According to optB88-vdW on rev-vdW-DF2 geometries, an ordered monolayer of the carboxylic acid C13H10O2 (R-COOH → RCOO* + ½ H2, R = biphenyl-4-yl) on bare Cu(111) (5.21 molecules per nm², 2 per cell) (remark: not checked against measurements; noisy by about 0.05 eV) has a work function of the uncoated surface of 5.09 eV.